DFT results

Formula, Space group, System, Method, "p-type Seebeck coefficient S (10¹⁹ cm⁻³, 300 K, CRTA) [μV K⁻¹]", Hole conductivity effective mass at 300 K and a carrier concentration of 10¹⁹ cm⁻³ [m_0], Fermi surface complexity factor at a hole concentration of 10¹⁹ cm⁻³ and 300 K, Maximum p-type power factor at 300 K (τ = 10 fs) [μW/(cm K²)], Maximum p-type power factor along the best axis at 300 K (τ = 10 fs) [μW/(cm K²)], Ratio of the maximum p-type power factor along the best axis to the worst-axis power factor at the same carrier concentration and 300 K
alpha-ScO(OH), -, "temperature: 300, bands: hse06, doping: 19", "Boltzmann transport at a constant relaxation time (r2SCAN's bands fitted to HSE06's, with spin-orbit coupling)", 410, 2.25, 1.1, 6.5, 8.5, 2.1
La3GaO6, Cmc21, "temperature: 300, bands: hse06, doping: 19", "Boltzmann transport at a constant relaxation time (r2SCAN's bands fitted to HSE06's, with spin-orbit coupling)", 499, 4.00, 1.3, 8.8, 19.8, 8.1